Calculated properties

Task: estimate the r2SCAN result for a vanadium-on-Al substitution in yttrium aluminum garnet (Y3Al5O12) (on the 16a site with 6 O neighbours at a mean 1.92 Å).
Answer: Bader charge of the V atom (defect charge +2) 2.44 e, Bader charge of the V atom (defect charge +1) 2.25 e, Bader charge of the V atom (defect charge 0) 1.95 e and Bader charge of the V atom (defect charge -1) 1.51 e